HSE06 on r2SCAN+rVV10 geometries run on pair of In2S3 monolayers isostructural with α-In2Se3 and stacked as AbBcA (lower, fourfold side down) and BaCcB (upper, fourfold side up), under a vertical pressure of 2 GPa, sites lettered from the bottom, anions in capitals (remark: not checked against measurements; a layer's own planes slip at some shifts, so it may keep its form only by symmetry) finished: calculated band gap = 1.74 eV
transition-state theory on r2SCAN+rVV10 run on single Co adatom on Ta(110) with Si in a quarter of its top layer (remark: not checked against measurements; the adatom is metastable, as it's lower once it enters or rearranges the surface; probably depends on the cell's size; the added element's arrangement is assumed) finished: rate per path of hopping in the easiest direction (25 °C) = 6.9e-09 s⁻¹, rate per path of hopping in the easiest direction (100 °C) = 0.00012 s⁻¹, rate per path of hopping in the easiest direction (250 °C) = 7.6 s⁻¹, rate per path of hopping in the easiest direction (400 °C) = 3600 s⁻¹
RPBE on r2SCAN geometries run on Al3Ni2 (P-3m1, no. 164), vacancy-mediated migration of Cr, on Al's site, paired with a vacancy of Al (remark: the same calculation in r2SCAN missed its lab check; an upper bound) finished: activation energy of diffusion at a fixed vacancy concentration = 0.58 eV
detailed balance with unit sticking on optB88-vdW//rev-vdW-DF2 run on HiPr-amd adsorbed on Ni/Si-terminated NiSi(010) (axes b < a < c), HiPr-amd: N,N'-diisopropylacetamidine (remark: the same calculation in rev-vdW-DF2 missed its lab check on binding energies) finished: log10 of the desorption rate constant in s⁻¹ (200 °C) = -4.5, log10 of the desorption rate constant in s⁻¹ (300 °C) = -0.2, log10 of the desorption rate constant in s⁻¹ (400 °C) = 2.9
r2SCAN with HSE06 band edges run on tetragonal BaO3Ti, interstitial Pt (remark: the perfect host is probably unstable at 0 K; a lower state may be missing; spin-orbit coupling matters here, and is left out; less sure for a partly filled d or f shell; a charge may not be stable; the host's gap is unsure) finished: transition level above valence band (+4/+3) = 0.42 eV, transition level below conduction band (+4/+3) = 2.89 eV, transition level above valence band (+3/+2) = 0.64 eV, transition level below conduction band (+3/+2) = 2.67 eV
PBE0-D3(BJ)//ωB97X-D3(BJ) run on gas-phase dissociative ionization e⁻ + Te(NMe2) → Te + NMe2⁺ (rearranged) + 2 e⁻ (remark: not checked against measurements) finished: thermochemical threshold energy at 0 K = 7.77 eV
r2SCAN run on Al3Os2 (I4/mmm, no. 139), freestanding 2.12 nm thick membrane with (001) surface orientation, made, 15 atomic layers, both faces Al-terminated and cut 1.26 Å above the next Os layer, 300 K, current along [010] (remark: not checked against measurements) finished: ballistic conductance per width = 14.1 G₀/nm, ballistic conductance per cross-sectional area = 0.515 ×10¹⁵ S/m², ratio to the bulk's ballistic conductance per area = 0.963, ratio to the bulk's conductivity (at the same constant relaxation time) = 1.03
PBEsol ΔSCF on r2SCAN geometries run on a-HfO2 between two Ti3AlC(001) contacts, Ti atom (bonded to 2 C at 2.08 to 2.09 Å, 1 O at 2.08 Å and 2 Al at 2.86 to 2.91 Å; bonded to the added O; 2.1 Å into the electrode from the electrode's other outer plane) at interstitial O (4.0 Å into the electrode from the electrode's outer plane) in a stack (remark: atoms' shifts narrowly missed their lab check; one small model of the interface; the stack's own moments are left out) finished: core-level Ti 2p3/2 binding energy (from the Fermi level, calibrated to one measured line) = 454.89 eV, core-level Ti 2p binding-energy shift (relative to the mean line inside the electrode without the defect) = 0.27 eV, initial-state part of the Ti 2p shift (relative to the mean line inside the electrode without the defect) = 0.24 eV, final-state (screening) part of the Ti 2p shift (relative to the mean line inside the electrode without the defect) = 0.03 eV
r2SCAN run on missing oxygen atom with 2 added fluorine atoms near the interface of o-Hf0.5Zr0.5O2(100) on a-Al2O3, 0.0 Å into the amorphous Al2O3 from interface 1 (remark: one site in one model; not checked against measurements) finished: binding energy (positive if bound) relative to 2 free F atoms (charge 0 before and after) = 12.11 eV, binding energy (positive if bound) relative to 2 free F atoms (charge -1 before and after) = 12.06 eV, binding energy (positive if bound) relative to 2 free F atoms (Fermi level at the CBM of orthorhombic Hf0.5Zr0.5O2) = 12.11 eV
LC-ωPBE-D3(BJ)/SMD//B3LYP-D4 run on Si–Si oxidation reaction between the HO2⁻ anion and the SiH(SiH3)2–SiH3 molecular cluster model of silicon in water, 1 further explicit water, etchant at 1 mol/L, multistep oxidation (remark: this method missed its lab check; in ωB97M-V/SMD it lies below a neighboring minimum, so is no barrier from that side; with so few waters the separated reactants lie too high, so the etchant seems too reactive) finished: Gibbs energy of the first transition state relative to the separated reactants (Si-O forms, 25 °C) = 33.6 kJ/mol
r2SCAN run on amorphous ternary oxide containing indium and gallium in a mole ratio of 2 to 1, In atom (bonded to 5 O; 3.10 Å from the defect) at interstitial H (charge -1; as a hydroxyl; nearest metals Ga at 2.5 Å, In at 2.7 Å, In at 2.8 Å, In at 3.0 Å and In at 3.1 Å) (remark: such values missed their lab check, which had only other elements; a learned potential made the glass; it may ionize in a larger cell; metals trap two of the electrons, and in HSE06 such forms are almost never as stable as charge +1; includes a lasting rearrangement of the glass) finished: quadrupole coupling C_Q of ¹¹⁵In = -165 MHz, field-gradient asymmetry η = 0.28
r2SCAN run on amorphous In-Ga-Zn-O (In:Ga:Zn = 2:3:1), Ga atom (bonded to 4 O; to 5 O without the defect; 2.57 Å from the defect) at interstitial H (charge +1; as a hydroxyl; nearest metals Ga at 2.6 Å, Zn at 2.6 Å, In at 2.7 Å, In at 2.7 Å and In at 2.7 Å) (remark: such values missed their lab check; a learned potential made the glass; the structure isn't a minimum in HSE06; includes a lasting rearrangement of the glass) finished: quadrupole coupling C_Q of ⁷¹Ga = 31.9 MHz, field-gradient asymmetry η = 0.19
r2SCAN-D4/SMD//B3LYP-D4 run on aqueous cleavage of the Si-O bond of Si-OH at a corner of the cube Si8O12, whose other corners bear H (a cluster model of SiO2) by OH⁻, 3 further explicit waters, etchant at 1 mol/L, associative path (remark: this method missed its lab check; the change with temperature is unreliable) finished: log10 of the Eyring rate per bond in s⁻¹ (80 °C, 1 mol/L of etchant) = 3.2
ωB97M-V//r2SCAN+rVV10 run on otherwise clean InAs(110), reaction PH3(g) + Cl* → PH2* + HCl(g) (exchange with a surface group; the molecule's H atom bonds to the surface group's Cl atom, and the rest of the molecule stays on the surface) at a surface In atom, a neighbouring As bears H, 1.57 nm² cell (remark: not checked against measurements) finished: adsorption energy before reaction (negative if bound) = -0.91 eV, reaction energy (from the separated reactants to the separated products) = 1.07 eV
r2SCAN ΔSCF run on amorphous In-Ga-Zn-O (In:Ga:Zn = 3:1:1), O atom (neighbours Zn at 1.86 Å (which has 3 O), Zn at 1.93 Å (4 O), Zn at 1.94 Å (4 O); 3.38 Å from the defect) at an O vacancy with one H 3.9 Å away (charge -1; as H on metal; the missing O was bonded to 2 In and 1 Zn; the metals nearest to the vacant site are Ga at 1.1 Å, Zn at 1.8 Å, Zn at 2.0 Å, In at 3.3 Å and Zn at 3.4 Å) (remark: not checked against measurements; a learned potential made the glass; it may ionize in a larger cell; metals trap two of the electrons, and in HSE06 such forms are almost never as stable as charge +1; without the cell's charged background, about 0.2 eV higher per unit of positive charge) finished: core-level O 1s binding-energy shift (relative to its element's mean in the defect-free film) = -0.53 eV
r2SCAN run on CSi (P6_3mc, no. 186), wurtzite structure, in shear on (10-10) along [-12-10], other stresses relaxed finished: shear modulus (at small strain) = 215 GPa